ordered WS1.25Se0.75 [Pm], Pm ordered phase, 40% dissimilar pairs
functional: DFT-PBEsol
remark: doubtful: it includes the strain energy of another functional's geometry
energy relative to the Pm order with 45% unlike pairs: 2.241 meV/atom